Computed values

With PBEsol (partly with r²SCAN force constants) + T-matrix, we obtain for F on the C site (FC) in 4H-SiC (4H, C(h) site, q = -1, F off-site after relaxation) (remark: not checked against measurements; the defect's scattering is probably a little low; a charged defect's resonance can depend on the cell's size; from a small supercell, whose images affect the defect strongly) a lowest resonance frequency of phonon scattering from scattering phase shifts, sharp and broad resonances alike of 4.4 THz.

With PBEsol (partly with r²SCAN force constants) + T-matrix, we obtain for a Mg interstitial (Mg_i) in c-BN (uncharged) (remark: not checked against measurements; from a small supercell, whose images affect the defect strongly) a lowest resonance frequency of phonon scattering from scattering phase shifts, sharp and broad resonances alike of 7.0 THz.

Calculations on an Au interstitial (Au_i) in c-Si (q = +1) with HSE06 (partly with r²SCAN force constants) + T-matrix (remark: not checked against measurements; from a small supercell, whose images affect the defect strongly; rough, as an atom is too loosely held to be harmonic) yield a lowest resonance frequency of phonon scattering from scattering phase shifts, sharp and broad resonances alike of 0.65 THz.

With r²SCAN + T-matrix, we obtain for Co on In's site in bixbyite In2O3 (Ia-3) (S6-symmetric In site, neutral) (remark: not checked against measurements) a lowest resonance frequency of phonon scattering from scattering phase shifts, sharp and broad resonances alike of 4.8 THz.

With PBEsol (partly with r²SCAN force constants) + T-matrix, we obtain for F on N's site in wurtzite GaN (P63mc) (neutral, F relaxed off the site, like an interstitial beside a vacancy) (remark: not checked against measurements) a lowest resonance frequency of phonon scattering from scattering phase shifts, sharp and broad resonances alike of 2.1 THz.

Calculations on Cd on the Al site (CdAl) in wurtzite AlN (q = -1) with r²SCAN + T-matrix (remark: not checked against measurements; the defect's scattering is probably a little low; a charged defect's resonance can depend on the cell's size) yield a lowest resonance frequency of phonon scattering from scattering phase shifts, sharp and broad resonances alike of 3.5 THz.

Calculations on Cd on the Al site (CdAl) in alpha-Al2O3 (R-3c, No. 167) (q = -1) with HSE06 (partly with r²SCAN force constants) + T-matrix (remark: not checked against measurements; the defect's scattering is probably a little low; a charged defect's resonance can depend on the cell's size) yield a lowest resonance frequency of phonon scattering from scattering phase shifts, sharp and broad resonances alike of 3.4 THz.

With PBEsol (partly with r²SCAN force constants) + T-matrix, we obtain for Au on the Zn site (AuZn) in ZnInGaO4 (R3m, No. 160) (modeled as ordered, charge state q = +1) (remark: not checked against measurements; the defect's scattering is probably a little low; a charged defect's resonance can depend on the cell's size; the real, disordered material conducts heat much less well) a lowest resonance frequency of phonon scattering from scattering phase shifts, sharp and broad resonances alike of 2.0 THz.